Calculated properties

HSEsol+SOC run on La3Y3InGa2Ge3 [C2] finished: computed band gap Eg = 0.00 eV
TM run on AuSnAs [P3m1] finished: computed band gap Eg = 0.00 eV
B3PW91 run on rhombohedral ordered Ga0.25Al0.75P0.5Sb0.5 [R3m, no. 160], +3.6% shear strain between [11-20] and [1-100] finished: computed band gap Eg = 0.71 eV
DFT-HSE06 run on tetragonal ordered MgS0.5Se0.5 [P-4m2, no. 115], -2.4% uniaxial strain along [001] finished: computed band gap Eg = 3.90 eV
DFT-r2SCAN run on cubic TlCu4Ca [F-43m, no. 216] finished: computed band gap Eg = 0.00 eV
DFT-HSE06 run on trigonal Sn2GeSTe2 [P3m1, no. 156], at 2 GPa finished: computed band gap Eg = 0.46 eV
mBJ run on Na2SrMgBi2 [P-4m2] finished: computed band gap Eg = 0.82 eV
DFT-HSE06 run on tetragonal ordered Mg0.5Zn0.5Te [I-42d, no. 122], +1% biaxial strain in the (110) plane, other dimensions held finished: computed band gap Eg = 2.57 eV
evGW@r2SCAN run on trigonal ordered Si0.4375Ge0.5625 [P3m1, no. 156] finished: computed band gap Eg = 0.66 eV
DFT (LDA) run on hexagonal Mo2P3 [P-6m2, no. 187], +2.25% biaxial strain in the (0001) plane finished: computed band gap Eg = 0.00 eV
DFT-HSE06 run on cubic Ni7Li [Fm-3m, no. 225], on the lattice of PtNi7 finished: computed band gap Eg = 0.00 eV
DFT-HSE06 run on tetragonal Al2Ag2La [I4/mmm, no. 139], on the lattice of LaAg2Sn2 finished: computed band gap Eg = 0.00 eV
DFT-HSE06 run on CsCl-type InPd finished: computed band gap Eg = 0.00 eV [expt.: band gap 0 eV (B2, a metal, no gap)]
r2SCAN+SOC run on triclinic ordered Zn1.5Hg0.5WO4 [P1, no. 1] finished: computed band gap Eg = 1.44 eV
GW (G0W0@HSE06) run on rhombohedral ordered IrAsTe0.25Se0.75 [R3, no. 146] finished: computed band gap Eg = 1.72 eV
DFT-HSE06 run on monoclinic Lu4N2S2Se [C2/m, no. 12], on the lattice of Y4N2S2Se finished: computed band gap Eg = 2.55 eV
DFT-PBEsol run on monoclinic ordered In0.25Al0.75N [Pm, no. 6], -2% biaxial strain in the (010) plane finished: computed band gap Eg = 2.38 eV
DFT-PBEsol run on orthorhombic Au2O3 (gold(III) oxide) [Fdd2, no. 43] (remark: doubtful: two programs disagree under PBEsol) finished: computed band gap Eg = 0.90 eV
HISS run on cubic Ag3Pd [Pm-3m, no. 221] finished: computed band gap Eg = 0.00 eV
DFT-HSE06 run on monoclinic ordered HgIn0.5Al0.5Cl2 [Cm, no. 8] finished: computed band gap Eg = 1.20 eV
DFT-r2SCAN run on cubic Cu2LiSi [Fm-3m, no. 225], at 20 GPa finished: computed band gap Eg = 0.00 eV
DFT-HSE06 run on SnGe4C [I-4m2], +1.5% biaxial strain in the (001) plane, other dimensions held finished: computed band gap Eg = 0.00 eV
DFT-PBEsol run on LiNbO2 [R3m] finished: computed band gap Eg = 1.68 eV
DFT-PBEsol run on tetragonal SiC (silicon carbide) [P4_2/mnm, no. 136], +1.6% biaxial strain in the (001) plane finished: computed band gap Eg = 1.95 eV [expt.: unstrained SiC (phase not stated): band gap 3.0 eV (300 K, hexagonal polytype, c = 15.117 A)]